{"formula": "Li3RhH4", "sg": "No. 63", "xc": "r2SCAN", "magnetic moment per atom [μB/atom]": 0.0}
{"formula": "Mo5Re2C5", "sg": "No. 187", "xc": "r2SCAN", "magnetic moment per atom [μB/atom]": 0.0}
{"formula": "SrCO3", "sg": "No. 62", "xc": "PBE", "magnetic moment per atom [μB/atom]": 0.0}
{"formula": "MoB2O6", "sg": "No. 1", "xc": "r2SCAN", "magnetic moment per atom [μB/atom]": 0.0}
{"formula": "Sr2ZnN2", "sg": "No. 139", "xc": "r2SCAN+rVV10", "magnetic moment per atom [μB/atom]": 0.0}
{"formula": "Cs4Si5", "sg": "No. 79", "xc": "r2SCAN", "magnetic moment per atom [μB/atom]": 0.0}
{"formula": "Cr2V3O6", "sg": "No. 5", "xc": "r2SCAN+U", "magnetic moment per atom [μB/atom]": 0.0}
{"formula": "BaNb4O6", "sg": "No. 123", "xc": "r2SCAN", "magnetic moment per atom [μB/atom]": 0.0}